Computed values

LDA gives tetragonal YAuP2 (yttrium gold phosphide) (I-4m2) an average DOS within approximately ±0.2 eV of the Fermi level of 0.342 states/eV per atom and an average v_F of 4.620 10⁵ m/s.
PBEsol predicts that tetragonal Ca-Ag-Zn compound Ca2AgZn (P4/mmm) has an average DOS within approximately ±0.2 eV of the Fermi level of 0.777 states/eV per atom, a VRH shear modulus G of 20.05 GPa, an E_Hill of 51.51 GPa, an elastic stiffness coefficient c11 of 68.58 GPa, an elastic stiffness coefficient c12 of 19.95 GPa and an elastic stiffness coefficient c13 of 31.34 GPa.
WC predicts that Sr2AuAl (R3m) has an average DOS within approximately ±0.2 eV of the Fermi level of 0.874 states/eV per atom, an average v_F of 3.536 10⁵ m/s, a VRH shear modulus G of 7.95 GPa, an E_Hill of 21.68 GPa, an elastic stiffness coefficient c11 of 63.63 GPa and an elastic stiffness coefficient c12 of 27.28 GPa.
PBEsol predicts that orthorhombic Ga3SbNAs3 (Amm2) has an average DOS within approximately ±0.2 eV of the Fermi level of 0.336 states/eV per atom.
PBEsol predicts that tetragonal La-Hf-Cu compound LaHfCu2 (P4/mmm) has an average DOS within approximately ±0.2 eV of the Fermi level of 1.079 states/eV per atom, an average v_F of 3.351 10⁵ m/s, a Drude ħω_p (rms average over x, y and z) of 5.164 eV, a ħω_p,ab of 5.332 eV, an intraband plasma frequency ω_p (E ∥ c) of 4.813 eV and a mean ρ_0 × λ over crystal directions of 8.955 10⁻¹⁶ Ω m².
LDA predicts that hexagonal Ta4GaSiN2 (P-6m2) (constrained to the V4GaSiN2 lattice) has an average DOS within approximately ±0.2 eV of the Fermi level of 0.395 states/eV per atom.
PBEsol gives orthorhombic ReFeB2 (rhenium iron boride) (Amm2) an average DOS within approximately ±0.2 eV of the Fermi level of 0.634 states/eV per atom, an average v_F of 3.195 10⁵ m/s, a spin polarisation near the Fermi level of -39.95 % and a maximum atom-resolved spin moment of 1.365 μB.
PBEsol gives trigonal SnPb3CGe3 (P3m1) an average DOS within approximately ±0.2 eV of the Fermi level of 0.300 states/eV per atom.